Simulation summary

compound; case; theory; remark; lattice constant a [Å]
rocksalt-structured AlN with 12.5% of its cation sites taken by Mg and 12.5% by Zr; stress-free, one quasi-random Al36Mg6Zr6N48 cell; DFT (PBEsol); not checked against measurements; 4.172